Computed values

r²SCAN with HSE06 band edges gives a hydrogen interstitial (H_i) in RbCu2VS4 [Ama2, no. 40] a ZPL energy for electron capture by the +1 charge state of 1.18 eV, a d_FC (electron capture, initial charge state +1) of 0.26 eV, a mean energy of the phonons coupled to electron capture by a center of charge +1 of 85 meV, a classical electron capture barrier for charge state +1 of 0.84 eV, a PL peak position for radiative electron capture by the +1 charge state of 0.93 eV and a PL band width W(300 K) for electron capture by the +1 state of 0.36 eV.
DFT (r2SCAN) predicts that a randomly mixed alloy of IrSbS0.5Te0.5 [P213, no. 198] has a V/N of 21 Å³/atom.
DFT (r2SCAN) predicts that the (0001) Gd2Zn6Ge3 surface [P-62m, no. 189] (Zn3Ge3 termination above Gd2Zn3) has an E_vac − E_F of 5.1 eV.
DFT (r2SCAN) gives the (100) surface of YbCu [Pnma] (ending in Yb over Cu) an E_vac − E_F of 2.6 eV.
hybrid DFT (HSE06) gives a samarium dopant on a barium site (Sm_Ba) in tetragonal barium tungstate (remark: further charges may be stable; 4f levels left out) an E(1+/0) - E_VBM of 5.39 eV and an E_CBM - E(1+/0) of 0.93 eV.
r²SCAN+U predicts that the (100) aeschynite-type YCrWO6 surface (half a layer of O termination above half a layer of O, WO, Cr, O, Y, 2 O, 2 O, Y, O, Cr, WO, 2 O, 2 O and WO) has a height of occupied surface states above the valence-band maximum (VBM) of 0.23 eV, an energy of the lowest unoccupied surface state below the CBM of 0.12 eV and a mean tensile surface stress (τ_11 + τ_22)/2 of 0.8 N/m.
DFT (r2SCAN) predicts that the (010) surface of CaAlB3O7 [Cmme] (ending in CaO over BO, from the bulk band edges) has a CBM depth below vacuum of -0.1 eV.
r²SCAN with HSE06 band edges predicts that a vacant zinc site (Va_Zn) in Mg2ZnS3 [Cc, no. 9] (in the growth limit that most favours this defect) (remark: further charges may be stable) has a formation energy at the VBM for charge state +4 of 1.66 eV, a formation energy at the VBM for charge state +3 of 1.27 eV, a formation energy at the VBM for charge state +2 of 1.08 eV, a formation energy at the VBM for charge state 0 of 3.14 eV, a formation energy at the VBM for charge state -1 of 3.97 eV and a formation energy at the VBM for charge state -2 of 6.12 eV.